Computed values

elementary step MoO$_2$Cl$_2$(ads) + SiI$_3$(ads) → MoO$_2$Cl(ads) + SiClI$_3$(ads) on Si-terminated hexagonal MoSi$_2$(10$\bar{1}$1) by rev-vdW-DF2 (remark: a lower path, on which other bonds change too, may exist) => Mo-Cl bond length in the transition state (breaking bond) 2.77 Å, Cl···Si distance in the TS geometry (bond making) 2.75 Å, absolute value of the transition-state imaginary frequency, frozen slab 66 cm-1, net QTAIM charge on the adsorbate in the transition state -2.19 e, ΔZPE‡ (forward) -0.01 eV
Pbcn GeO$_2$ (110) slab model (α-PbO$_2$ prototype, 8 cation layers, no substrate), pristine surface, indexed using lattice parameters 4.3, 5.3 and 4.8 Å by r2SCAN+rVV10 (remark: not checked against measurements) => ⟨M–O⟩ bond length of 2-coordinated surface O atoms 1.81 Å, Bader partial charge averaged over surface oxygen atoms bridging 2 cations -1.20 e, ⟨M–O⟩ bond length of 3-coordinated surface O atoms 1.89 Å, Bader partial charge averaged over surface oxygen atoms bridging 3 cations -1.27 e
an O vacancy holding one H in amorphous SnO2, mean over sites by HSE06 (relaxed in HSE06) + transition-state theory with r2SCAN prefactors (remark: a learned potential made the glass; not checked against measurements; in r2SCAN it would probably ionise first at some sites) => log₁₀ Γ (Γ in s⁻¹), minimum-barrier H hop between metal sites, charge +1, T = 100 °C -7.6, log₁₀ Γ (Γ in s⁻¹), minimum-barrier H hop between metal sites, charge +1, T = 250 °C -1.6, log₁₀ Γ (Γ in s⁻¹), minimum-barrier H hop between metal sites, charge +1, T = 400 °C 1.8
HZO in Pc, hafnium-site rhodium, polar orthorhombic phase, Hf and Zr in alternate (001) planes, charge -2, spin 1/2, about C1 symmetry, nucleus: O with 2 Zr at 2.05 to 2.17 Å and 1 Hf at 2.09 Å, 2.64 Å from the atom with the most spin by r2SCAN on HSE06 geometries => Voronoi spin population of the atom 0.034 electrons